Calculated properties

Calculations on rhombohedral Ba2LaTaO6 (R-3) with PBEsol yield a conduction-band effective mass of 0.80 m0.
Calculations on tetragonal YGe2NbO8 (I-4) with r2SCAN yield a conduction-band effective mass of 2.22 m0.
With PBEsol, we obtain for monoclinic SrGa2As2 (P2_1/c) a conduction-band effective mass of 0.31 m0.
With optB88-vdW, we obtain for CdZn5S3Se3 (P3m1) (+1.5% shear strain between [1-100] and [11-20]) a conduction-band effective mass of 0.11 m0.
With r2SCAN+rVV10, we obtain for orthorhombic zirconium oxide (Pca2_1) (biaxially strained by -3% in the (001) plane) a conduction-band effective mass of 1.09 m0.
With r2SCAN, we obtain for monoclinic La2LuAlO6 (C2/m) (ε_[010] = -1.2%, uniaxial) a conduction-band effective mass of 1.10 m0.
With r2SCAN, we obtain for HfZrGe2O8 (P2) (+3.38% shear strain between [010] and [001]) a conduction-band effective mass of 0.50 m0.
With PBEsol, we obtain for monoclinic K2ClBr (C2/m) a conduction-band effective mass of 0.40 m0.
Calculations on SrBaZr2O6 (P4/mmm) (+4.5% shear strain between [001] and [100]) with PBEsol yield a conduction-band effective mass of 0.48 m0.
With optB88-vdW, we obtain for SnSe (Cmcm) (-1% uniaxial strain along [100]) a conduction-band effective mass of 0.23 m0.
With r2SCAN, we obtain for tetragonal Al3InN4 (I4/mmm) (ε_[001] = +1.2%, uniaxial) a conduction-band effective mass of 0.35 m0.
Calculations on orthorhombic Ti2N2ClBr (Pmm2) with PBE (remark: doubtful) yield a conduction-band effective mass of 0.33 m0.
With PBEsol, we obtain for rhombohedral KLiTa2O6 (R3) (remark: doubtful: the result may have an error that comes from the set-up or the analysis) a conduction-band effective mass of 1.32 m0.
Calculations on monoclinic Ga4Te2SeS (Cm) with vdW-DF (remark: doubtful) yield a conduction-band effective mass of 0.17 m0.
With LDA, we obtain for orthorhombic SrCaC2O6 (Pmc2_1) a conduction-band effective mass of 1.09 m0.
With LDA, we obtain for a sheet of Ge2PBr (-2% biaxial strain in its plane) (remark: doubtful) a conduction-band effective mass of 0.87 m0.